Calculated properties

Compound, Symmetry, Theory, Result
hexagonal Sr3TaN3, "P6_3/m, hexagonal", r²SCAN, formation energy -1.07 eV per atom
POCl3, Pnma, r²SCAN+rVV10 shifted to the HSE06 gap, refractive index at long wavelengths 1.69; electronic permittivity 2.87; refractive index at 589 nm 1.71; birefringence at long wavelengths 0.051; birefringence at 589 nm 0.056; Abbe number 48
monoclinic TmScIn2Te4, "P2/m, monoclinic", r²SCAN+rVV10, states at the Fermi level per eV per atom of its element (Tm 5d) 0.12; states at the Fermi level per eV per atom of its element (Sc 3d) 0.33; states at the Fermi level per eV per atom of its element (In 5s) 0.007; states at the Fermi level per eV per atom of its element (In 5p) 0.006; states at the Fermi level per eV per atom of its element (Te 5s) 0.001; states at the Fermi level per eV per atom of its element (Te 5p) 0.013
BaAgGe, Pmma, r²SCAN, colour CIELAB (L*) 69; colour CIELAB (a*) -3; colour CIELAB (b*) -6; colour CIELAB (C*) 7
triclinic CrH16C8O2Br2, "P-1, triclinic", r²SCAN+rVV10, elastic constant (C11) 25.9 GPa; elastic constant (C12) 9.2 GPa; elastic constant (C13) 5.7 GPa; elastic constant (C22) 28.5 GPa; elastic constant (C23) 17.8 GPa; elastic constant (C33) 36.3 GPa
triclinic C10H11BrN4, "P-1, triclinic", r²SCAN+rVV10, formation energy 0.00 eV per atom
Sc4HfCu5, P4/mmm, r²SCAN, site moments (Hf) 0.16 μB
CaPd7, Fm-3m, r²SCAN, "electrons per atom (filled shells, Pd 4d) 9.4; band centre from the Fermi level (filled shells, Pd 4d) -2.37 eV"
triclinic PdPS4, "P-1, triclinic", r²SCAN+rVV10, states at the Fermi level 0.57 per eV per atom
orthorhombic Fr2CdS2, "Ibam, orthorhombic", r²SCAN+rVV10 shifted to the HSE06 gap, refractive index at 589 nm (along a) 2.13; refractive index at 589 nm (along b) 2.13; refractive index at 589 nm (along c) 2.20
monoclinic Y6Si2Te3S, "C2/m, monoclinic", r²SCAN+rVV10, volume 26.4 Å³ per atom
monoclinic RbNaAgBi, "P2_1/m, monoclinic", r²SCAN+rVV10, formation energy -0.36 eV per atom
CuSbOSe, Aem2, r²SCAN, field gradient Vzz (Cu) -2.91 ×10²¹ V/m²; field gradient's asymmetry (Cu) 0.89; quadrupole coupling size (Cu) 15.5 MHz; highest NQR line (Cu) 8.70 MHz; field gradient Vzz (Sb) -20.8 ×10²¹ V/m²; field gradient's asymmetry (Sb) 0.23
orthorhombic Ce2MnN3, "Immm, orthorhombic", r²SCAN, elastic constant (C44) 125 GPa; elastic constant (C55) 89.6 GPa; elastic constant (C66) 86.0 GPa
Sr2PbBiP, P21/m, r²SCAN+rVV10, hole mass (along b) 0.14 m_e; hole mass (normal to the ab plane) 0.59 m_e; hole mass (along a) 1.2 m_e
orthorhombic Ti2V3B6, "Cmmm, orthorhombic", r²SCAN, formation energy -0.91 eV per atom